When ordered Si0.5Ge0.5O2 [P2_1, monoclinic] (superlattice with 2/2 periodicity) is calculated with PET-OMat-S+D3(BJ) (machine-learned potential), the cell volume per atom is 14 Å3/atom.
We ran hybrid DFT (HSE06) on Li2Lu2Pd2SiGe [P3m1, trigonal] (superlattice with 3/3 periodicity) and found that its cell volume per atom is 16 Å3/atom.
When VRu2Si [Fm-3m, cubic] is calculated with DFT (PBEsol) (remark: not the ground state), the near-Fermi-level density of states (DOS, window half-width ≈ 0.4 eV) is 1.005 states/eV per atom, the spin polarization near the Fermi level is 47.45 % and the maximum site-projected spin moment is 0.799 μB.
We ran BEEF-vdW on Nb2SiB [P6_3/mmc, hexagonal] and found that its cell volume per atom is 15 Å3/atom.
When Sr2Mg4CuAu [Amm2, orthorhombic] (superlattice with 1/1 periodicity) is calculated with DFT (r2SCAN), the formation energy per atom is -0.3 eV/atom.
We ran PET-OMat-S (machine-learned potential) on La4Zn2Al [R-3m, rhombohedral] and found that its K_0 is 37 GPa.
We ran DFT (PBEsol) on ZnSiAsP [P-4, tetragonal] (superlattice with 2/2 periodicity) and found that its harmonic mean of the directional hole effective masses is 0.232 m_e.
When MnRhCoGa [F-43m, cubic] is calculated with DFT (r2SCAN), the Debye temperature from elastic constants is 439.4 K.
We ran DFT (r2SCAN) on MoWIrCo [P4/mmm, tetragonal] (superlattice with 1/1 periodicity) and found that its cell volume per atom is 14 Å3/atom.
We ran SG4 on Pd2AlCu [Pmma] (2 + 2 superlattice) and found that its cell volume per atom is 13 Å3/atom.
When SnS2 [I-42d, tetragonal] is calculated with WC, the average electron effective mass is 0.37 m_e.
We ran DFT (r2SCAN) on CdHgAs2P2 [C2, monoclinic] (superlattice with 1/1 periodicity) (remark: doubtful: the gap is so narrow that the bands may be crossed or inverted) and found that its computed bandgap energy is 0.1 eV.